First-principles data

Formula  Space group  Case  Theory  Result
hexagonal Au5Ag intermetallic  P-62m, hexagonal  -  PET-OMat-S (machine-learned potential)  C44 19.84 GPa; VRH Poisson's ratio 0.427; polycrystalline longitudinal elastic wave velocity vl 3.011 km s⁻¹; shear sound speed (polycrystalline) 1.071 km s⁻¹; Debye temperature (elastic) 138.4 K
tetragonal HfTa2Fe3 intermetallic  P4/mmm, tetragonal  cell parameters taken from NbTa2Fe3  PET-OMat-S (machine-learned potential)  C44 66.07 GPa; VRH Poisson's ratio 0.346; polycrystalline longitudinal elastic wave velocity vl 4.679 km s⁻¹; shear sound speed (polycrystalline) 2.269 km s⁻¹; Debye temperature (elastic) 311.8 K
tetragonal Al2NiIr2MnNb2  P-4m2, tetragonal  -  PET-OMat-S (machine-learned potential)  C44 78.92 GPa; VRH Poisson's ratio 0.386; polycrystalline longitudinal elastic wave velocity vl 5.083 km s⁻¹; shear sound speed (polycrystalline) 2.189 km s⁻¹; Debye temperature (elastic) 301.9 K
Sc2AuAl  P4/mmm  -  PET-MAD-S 1.6 (machine-learned potential)  C44 62.04 GPa; VRH Poisson's ratio 0.311; polycrystalline longitudinal elastic wave velocity vl 4.505 km s⁻¹; shear sound speed (polycrystalline) 2.361 km s⁻¹; Debye temperature (elastic) 292.8 K
tetragonal Fe6Cu3PdNi2 intermetallic  P4/mmm, tetragonal  -  SevenNet-0 (machine-learned potential)  C44 96.40 GPa; VRH Poisson's ratio 0.360; polycrystalline longitudinal elastic wave velocity vl 5.455 km s⁻¹; shear sound speed (polycrystalline) 2.554 km s⁻¹; Debye temperature (elastic) 374.4 K
trigonal B4P2AsSb  P3m1, trigonal  -  GFN1-xTB (tight binding)  C44 91.48 GPa; VRH Poisson's ratio 0.192; empirical-model Hv 17.71 GPa; polycrystalline longitudinal elastic wave velocity vl 8.095 km s⁻¹; shear sound speed (polycrystalline) 4.998 km s⁻¹; Debye temperature (elastic) 692.0 K
trigonal barium scandium iron oxide Ba3ScFe2O9  P-3m1, trigonal  -  CHGNet 0.3.0 (machine-learned potential)  C44 42.36 GPa; VRH Poisson's ratio 0.304; polycrystalline longitudinal elastic wave velocity vl 5.295 km s⁻¹; shear sound speed (polycrystalline) 2.810 km s⁻¹; Debye temperature (elastic) 392.0 K
tetragonal lanthanum vanadium boride LaV2B2  I4/mmm, tetragonal  -  PET-OMat-S (machine-learned potential)  C44 55.26 GPa; VRH Poisson's ratio 0.284; polycrystalline longitudinal elastic wave velocity vl 4.978 km s⁻¹; shear sound speed (polycrystalline) 2.733 km s⁻¹; Debye temperature (elastic) 365.4 K